Compound; Symmetry; System; Functional; Remark; Result
NiCoSrAs2; I-4m2, tetragonal; (100) surface plane, thickness t = 8.1 Å; DFT (PBE); -; E_surf 0.7 J/m^2
SnSi2O6; C2, monoclinic; -; DFT (r2SCAN); -; mean atomic volume 14 Å³/atom
SnSiO4; I4_1/amd, tetragonal; (110) surface plane, thickness t = 9.3 Å; revPBE+D3(BJ); -; computed band gap Eg 1.7 eV
Al4P2AsSb; R3m, rhombohedral; Se substituting for Sb (Se_Sb), 1 of 4 replaced; DFT (PBE); -; substitution energy E_sub -0.7 eV
GeSi2N4; P2_1/m, monoclinic; (010) surface plane, thickness t = 5.9 Å; DFT (r2SCAN); -; EA 4.4 eV
Ru5NbTi4; P4/m, tetragonal; -; MACE-MPA-0 (machine-learned potential); -; lowest zone-center optical phonon frequency (negative if imaginary) 118.1 1/cm
K2NaAlP2; Ibam; -; HSE06@PBE; -; computed band gap Eg 2.2 eV
MnP2SnS6; C2, monoclinic; 2D sheet, 1L; rev-vdW-DF2; -; "hole conductivity effective mass (directional harmonic mean) 0.784 m0; largest local magnetic moment (spin contribution) 4.212 Bohr magnetons"
Ni2B; I4/mcm, tetragonal; (101) surface plane, thickness t = 6.4 Å; PET-OMat-S (machine-learned potential); -; E_surf 2.3 J/m^2
ZrHfB4; Immm, orthorhombic; -; PET-MAD-S 1.6 (machine-learned potential); -; "shear sound speed (polycrystalline) 4.840 km s⁻¹; Debye temperature from elastic constants 731.1 K"
W3S4Se2; Cm, monoclinic; neutral W-on-Se antisite (W_Se) (site 2 of 2), 27 atoms/cell; DFT (r2SCAN); doubtful; computed maximum bandgap in the neighbourhood of the Fermi energy 0.482 eV
Sn3SiGe4; P3m1; Al substituting for Si, 1 in 4; DFT (PBE); -; electronic DOS in a window of about ±0.4 eV centered on the Fermi energy 0.130 states/eV per atom
InScYN3; P3m1, trigonal; -; hybrid DFT (HSE06); -; "computed maximum bandgap in the neighbourhood of the Fermi energy 2.231 eV; computed energy of the lowest unoccupied state relative to the highest occupied state 2.231 eV"
Al4Mg; C2/m, monoclinic; (001) surface plane, thickness t = 6.2 Å; AM05; -; electronic DOS in a window of about ±0.2 eV centered on the Fermi energy 0.454 states/eV per atom
InGaSe2; P-3m1; -; PBE+D3(BJ); -; hole conductivity effective mass (directional harmonic mean) 0.139 m0
SnGaAg2; P-6m2, hexagonal; (11-20) surface plane, thickness t = 6.5 Å; DFT (r2SCAN); -; WF 4.3 eV
Al2AgNi; R-3m, rhombohedral; (11-20) surface plane, thickness t = 7.0 Å; DFT (PBE); -; electronic DOS in a window of about ±0.2 eV centered on the Fermi energy 0.611 states/eV per atom
hexagonal close-packed Ti; -; (0001) surface plane, thickness t = 4.6 Å; PW91; -; electronic DOS in a window of about ±0.2 eV centered on the Fermi energy 2.063 states/eV per atom
B2 AlIr; -; -; PET-OMAD-S (machine-learned potential); -; highest phonon frequency at q = 0 for the cell used in the calculation 337.7 1/cm
orthorhombic MgGeN2; Pna2_1, orthorhombic; (010) surface plane, thickness t = 16.6 Å; PET-OMAD-S (machine-learned potential); -; E_surf 1.8 J/m^2
L10 GaMn; -; (110) surface plane, thickness t = 3.8 Å; DFT-LDA; doubtful: it includes the strain energy of another functional's geometry; E_surf 1.8 J/m^2
Fe2Co2PdPtMn2; R3m; -; r2SCAN+rVV10; -; net magnetization 2.2 Bohr magnetons per atom
VGaAg2Te4; I-4, tetragonal; neutral Ag vacancy defect (Va_Ag) (site 2 of 2), 32-atom cell, chemical potentials of the pure elements; MACE-MPA-0 (machine-learned potential); -; formation energy 0.3 eV
TaGe2; -; (0001)-oriented slab, thickness ~9 Å, Al replacing the outermost Ge atoms; DFT (PBEsol); -; electronic DOS in a window of about ±0.2 eV centered on the Fermi energy 0.631 states/eV per atom
omega-Hf; -; (0001) surface plane, thickness t = 7.1 Å; revPBE; doubtful: it includes the strain energy of another functional's geometry; E_surf 1.6 J/m^2
Zn4CdS5; R3m, rhombohedral; -; PET-MAD-S 1.6 (machine-learned potential); -; mean atomic volume 21 Å³/atom
TiHfO4; P-42_1m, tetragonal; (001) surface plane, thickness t = 6.2 Å; DFT (PBEsol); -; EA 3.9 eV
Cd3SeTe2; P3m1, trigonal; neutral Te vacancy defect (Vac_Te) (site 2 of 4), 36-atom cell, chemical potentials of the pure elements; DFT-LDA; doubtful: it includes the strain energy of another functional's geometry; formation energy 2.8 eV
GaIn3As4; Cm, monoclinic; (010) surface plane, thickness t = 10.6 Å; vdW-DF-cx; -; ionization energy 4.8 eV
Ge2N2O; Cmc2_1, orthorhombic; neutral O vacancy defect (Vac_O), 30 atoms/cell; DFT (PBEsol); -; "mean radial displacement of the defect's first coordination shell (positive outward) -0.266 Å; maximum atomic displacement in the host lattice 0.316 Å"
Mg4S3Te; Pm, monoclinic; Bi substituting for Te (Bi_Te) (site 2 of 2), 1 of 4 replaced; DFT (PBE); doubtful; "net spin magnetisation per cell 0.333 Bohr magnetons; largest local magnetic moment (spin contribution) 0.193 Bohr magnetons"
t-ZrO2; -; (100) surface plane, thickness t = 5.4 Å; BLYP; -; ionization energy 4.8 eV